1. monoclinic Sc4Zr (space group C2/m, #12): TASK electronic density of states near the Fermi level (within about 0.4 eV) 1.328 states/eV per atom